Simulation summary

At the r²SCAN+rVV10//rev-vdW-DF2 level, the reaction Mo((CH3)3CN)2(N(CH3)2)2* → Mo((CH3)3CN)(N(CH3)2)2* + (CH3)3CN* on Si-terminated Mo3Si(110) (remark: this method puts whole depositions too far uphill) shows a surface reaction energy ΔE, each adsorbate in its own cell of -0.62 eV.

At the HSE06-D3(BJ)//r²SCAN+rVV10 with a CCSD(T) cluster correction level, the reaction SnH3* + H* → SnH2* + H2(g) (elimination from an adsorbed fragment; the group's H leaves with the other site's H) at neighbouring atoms of two dimers in one row (Ge-SnH3 and Ge-H) on hydrogen-passivated (2×1) reconstruction of the germanium (001) surface, outside the reaction site (lateral cell area of 2.56 nm²) (remark: not checked against measurements) shows a reaction energy to the separated products of 0.54 eV, an energy change of reaction up to the adsorbed products of 0.46 eV and a desorption energy of the gaseous product of 0.08 eV.

At the HSE06-D3(BJ)//r²SCAN+rVV10 level, the reaction I* + H* → HI(g) (recombinative desorption) at two neighbouring top atoms (Ge-I and Ge-H) on otherwise H-covered Si(111) (1.15 nm² cell) (remark: not checked against measurements) shows a reaction energy to the separated products of 2.95 eV.

At the r²SCAN+rVV10//rev-vdW-DF2 level, the reaction SiClF* → SiCl* + F* on Si-terminated ZrSi2(021) (axes c < a < b) (remark: not checked against measurements) shows a surface reaction energy ΔE, each adsorbate in its own cell of -0.33 eV.

According to RPBE//rev-vdW-DF2, the elementary step Al(C2H5)Cl2* → AlCl2* + C2H5* over Al/Cu-terminated η2-CuAl(001) with lattice axes ordered b < c < a (remark: this method puts whole depositions too far uphill) has a surface reaction energy ΔE, each adsorbate in its own cell of 0.40 eV.

According to RPBE//r²SCAN+rVV10, the reaction O-H* + Al(acac)3 → O-Al(acac)2* + Hacac (first ligand exchange) on (0001) surface of α-Al2O3, hydroxylated with 15.3 bridging OH per nm² (lateral cell size 1.37 nm²) (remark: not checked against measurements) has an E_rxn at the preferred site among those considered (non-interacting reactants to non-interacting products) of 1.11 eV.

At the RPBE//r²SCAN+rVV10 level, the etch step Cl(g) → Cl (on the site's own Si), with the surface's Si-Si parted (the first reaction of Cl• near the Si-Si dimer bond of (*Si)2(*SiF)SiF) on Si(100)(2×1)-F, one F atop each dimer atom (A = 1.18 nm² per surface cell) (remark: not checked against measurements; the path was followed in a higher electronic state; without the halogen atom's spin-orbit coupling) shows a reaction energy relative to the separated reactants of -1.38 eV.

According to optB88-vdW//rev-vdW-DF2, CHCO* → CH* + CO* on Rh(100) (remark: not checked against measurements) has a surface reaction energy ΔE, each adsorbate in its own cell of -1.17 eV.

At the rev-vdW-DF2 level, the reaction Mo(CH3NCH2)(N(CH3)2)* → Mo(N(CH3)2)* + CH3NCH2* on Mo/Si-terminated tetragonal MoSi2(110) (remark: this method puts whole depositions too far uphill) shows a surface reaction energy ΔE, each adsorbate in its own cell of 0.62 eV.

According to rev-vdW-DF2, the reaction Hf(MeCp)(NH)* → Hf(NH)* + (MeCp)* on Hf/N-terminated HfN(100) (remark: this method puts whole depositions too far uphill) has a surface reaction energy ΔE, each adsorbate in its own cell of 1.09 eV.

According to r²SCAN+rVV10//rev-vdW-DF2, the reaction Al(N(CH3)2)3* → Al(N(CH3)2)2* + N(CH3)2* on Al/Cu-terminated θ-CuAl2(101) (remark: this method puts whole depositions too far uphill) has a surface reaction energy ΔE, each adsorbate in its own cell of -0.18 eV.

At the rev-vdW-DF2 level, the reaction NiCp(NO)* → Ni(NO)* + (Cp)* on Al-terminated NiAl(100) (remark: this method puts whole depositions too far uphill; an adsorbate's ring lies on the surface, and has nearly left its metal) shows a surface reaction energy ΔE, each adsorbate in its own cell of -0.33 eV.

According to optB88-vdW//rev-vdW-DF2, the MoO2Br2* + SiI3* → MoO2Br* + SiBrI3* step on the (110) surface of Mo5Si3 with Si termination (remark: this method puts whole depositions too far uphill) has a surface reaction energy ΔE, each adsorbate in its own cell of -0.39 eV.

According to r²SCAN+rVV10//rev-vdW-DF2, the splitting of surface-bound N2H4 into 2 surface-bound NH2 fragments on molybdenum(321) with a pre-existing iodine coverage of 6.3 atoms per nm² (1.11 nm² cell) (remark: not checked against measurements) has a surface reaction energy ΔE, each adsorbate in its own cell of -2.98 eV.

According to rev-vdW-DF2//r²SCAN+rVV10, the etch step (*NH)2(*O)Si(OH) + HF(g) → (*NH)2SiF(OH) + *OH (HF breaking the Si-O back bond) on amorphous Si2N2O with 1.7 NH2, 3.4 OH and 3.4 NH per nm² (at the Si that starts bonded to O at 1.62, O at 1.66, N at 1.70 and N at 1.73 Å, whose 1.66 Å bond breaks, 1.18 nm² cell) (remark: not checked against measurements; its edge-sharing tetrahedra may be unusually reactive; one patch of a glass that a learned potential made; one site of one small amorphous model; the product has a lower form; the surface is metastable, as it has a lower form) has a product energy relative to the separated reactants of -0.45 eV.

According to r²SCAN+rVV10//rev-vdW-DF2, the reaction Ti(CH3)2Cp2* → Ti(CH3)Cp2* + CH3* on N/Ti-terminated TiN(100) (remark: this method puts whole depositions too far uphill) has a surface reaction energy ΔE, each adsorbate in its own cell of -0.63 eV.

According to r²SCAN+rVV10//rev-vdW-DF2, the reaction SiH4* → SiH3* + H* on Co/Si-terminated CoSi(100) precovered with 1.3 iPr-amd per nm² (1.56 nm² cell, iPr-amd: N,N'-diisopropylacetamidinate) (remark: not checked against measurements; it may split as it lands; the slab's lower magnetic state isn't used) has a surface reaction energy ΔE, each adsorbate in its own cell of -0.58 eV.

According to optB88-vdW//rev-vdW-DF2, the reaction Ru(C6H6)(chd)* → Ru(chd)* + C6H6* on Al/Ru-terminated RuAl(110) (chd: 1,3-cyclohexadiene) (remark: this method puts whole depositions too far uphill) has a surface reaction energy ΔE, each adsorbate in its own cell of -2.08 eV.

According to rev-vdW-DF2, the splitting of surface-bound H2O2 into 2 surface-bound OH fragments on the (111) face of iridium already carrying 2.9 CH2CHCH2 per square nanometer (lateral cell area: 1.03 nm²) (remark: not checked against measurements) has a surface reaction energy ΔE, each adsorbate in its own cell of -2.64 eV.

According to RPBE//rev-vdW-DF2, H2* → 2 H* on CH2CHCH2-precovered Ru(0001) (2.9 CH2CHCH2/nm²) (lateral cell area: 1.02 nm²) (remark: not checked against measurements) has a surface reaction energy ΔE, each adsorbate in its own cell of -0.56 eV.

At the rev-vdW-DF2 level, SiH3CH3* → SiH2CH3* + H* over RuSi(110) in the CsCl structure type, Ru/Si-terminated, carrying 2.1 TMM/nm² (0.97 nm² cell, tmm: trimethylenemethane) (remark: not checked against measurements; it may split as it lands) shows a surface reaction energy ΔE, each adsorbate in its own cell of -0.14 eV.

At the PBE0-D3(BJ) on r²SCAN+rVV10 geometries level, the reaction Si-N + H2S → Si-SH + H-N of one molecule with one Si-N bond in H-containing amorphous SiOCN (11 at.% H, simulated as Si40O40N18C10H14) (one representative scissile bond of 1.74 Å making angles of 107° and 124° at N, first shells: 2 O and 2 N around the attacked Si, 3 Si around the leaving N) (remark: the same calculation in r2SCAN+rVV10 missed its lab check on reaction energies; the glass is a bond-switching model) shows a net reaction energy E_rxn (reference: molecule in vacuum and empty glass matrix, negative values favorable) of 1.62 eV.

According to RPBE//rev-vdW-DF2, CH3N(CH)CH2* → CH3NCH2* + CH* on Pt(111) (remark: not checked against measurements) has a surface reaction energy ΔE, each adsorbate in its own cell of 0.21 eV.

At the optB88-vdW//rev-vdW-DF2 level, the reaction Ti(CH3NCH2)* → Ti* + CH3NCH2* on Si/Ti-terminated C54-TiSi2(131) (axes a < b < c) (remark: this method puts whole depositions too far uphill) shows a surface reaction energy ΔE, each adsorbate in its own cell of 0.38 eV.

According to r²SCAN+rVV10, the reaction La-O + NH3 → La-NH2 + H-O of one molecule with one La-O bond in amorphous-phase La2Si2O7 (single representative site, r(La–O) = 2.43 Å, 8 O on the attacked La, 1 Si + 2 La on the leaving O, angles to the bond 108°/157°) (remark: this method missed its lab check on reaction energies; a learned potential made the glass; other bonds change too; the search is unsure in glasses with a metal; includes a lasting rearrangement of the glass) has a net reaction energy E_rxn (reference: molecule in vacuum and empty glass matrix, negative values favorable) of 0.94 eV.

At the r²SCAN on r²SCAN+rVV10 geometries level, the reaction Si-O + NH3 → Si-NH2 + H-O of one molecule with one Si-O bond in amorphous-phase Hf2Si2O5N2 (bond length 1.61 Å, one bond selected for a low transition-state energy, attacked Si (CN: 3 O, 1 N), leaving O (CN: 1 Si, 1 Hf) at 166° to the Si–O bond) (remark: the same calculation in r2SCAN+rVV10 missed its lab check on reaction energies; a learned potential made the glass; other bonds change too; the search is unsure in glasses with a metal; the attacked bond doesn't fully break) shows a net reaction energy E_rxn (reference: molecule in vacuum and empty glass matrix, negative values favorable) of 0.66 eV.

According to RPBE//rev-vdW-DF2, the surface reaction SiI* + H* → HI* + Si* on the Co/Si-terminated CoSi2(110) surface (remark: not checked against measurements) has a surface reaction energy ΔE, each adsorbate in its own cell of 1.38 eV.

According to rev-vdW-DF2//r²SCAN+rVV10, the ligand transfer F* + PCl3 → Cl* + PFCl2, which hands Cl to a top Hf atom (originally bonded to 5 F and 3 O) on fluorinated (-111) facet of m-HfO2 carrying 18.3 F per square nanometre (A = 1.31 nm² per surface cell) (remark: not checked against measurements; other bonds change too; the product has a lower form; the starting site has a lower form; the surface is metastable, as it has a lower form) has a reaction energy ΔE = E(separated products) − E(separated reactants) of 1.01 eV and a product desorption energy of 0.66 eV.

According to rev-vdW-DF2, the reaction Ni(tmeda)Cl* + Al(CH3)2Cl2* → Ni(tmeda)(CH3)Cl* + Al(CH3)Cl2* on Al-terminated Ni2Al3(10-11) (tmeda: tetramethylethylenediamine) (remark: this method puts whole depositions too far uphill; a bond is so stretched that an adsorbate may be little more than its pieces) has a surface reaction energy ΔE, each adsorbate in its own cell of 0.06 eV.

According to RPBE//rev-vdW-DF2, the reaction SiH2I2* → SiH2I* + I* on Si-terminated TaSi2(10-12) precovered with 7.9 Br per nm² (1.53 nm² cell) (remark: not checked against measurements; the surface itself rearranges; an adsorbed state may be short-lived; it may split as it lands; the layer rearranges into a higher form than its reference, and a lower one may exist; the layer has a lower arrangement that the search missed; may include a further rebuilding of the surface) has a surface reaction energy ΔE, each adsorbate in its own cell of 1.84 eV.

According to HSE06-D3(BJ)//r²SCAN+rVV10, the reaction (O)2Al(OiPr)* + H2O → (O)2Al(OH)* + iPrOH (co-reactant's ligand exchange; following O-H* + AlMe2(OiPr) → O-AlMe(OiPr)* + CH4 and then O-H* + O-AlMe(OiPr)* → (O)2Al(OiPr)* + CH4; the grafted Al is bonded to two O, one OH and one Si of the surface) on amorphous SiO2 with 4.1 OH per nm² (1.45 nm² cell) (remark: not checked against measurements; one patch of a glass that a learned potential made) has a reaction energy after byproduct desorption, relative to the separated reactants of 0.32 eV, an E_rxn at the preferred site among those considered (non-interacting reactants to non-interacting products) of 0.09 eV, a reaction energy ΔE from non-interacting reactants to adsorbed products, desorption not included of -1.49 eV and a desorption energy of the gas-phase product of 1.81 eV.

According to rev-vdW-DF2 on r²SCAN+rVV10 geometries, the reaction Ge-Ge + H2S → Ge-SH + H-Ge of one molecule with one Ge-Ge bond in amorphous-phase GeSe (lowest among the bonds of this kind examined) (remark: the same calculation in r2SCAN+rVV10 missed its lab check on reaction energies; a learned potential made the glass) has a net reaction energy E_rxn (reference: molecule in vacuum and empty glass matrix, negative values favorable) of 0.49 eV.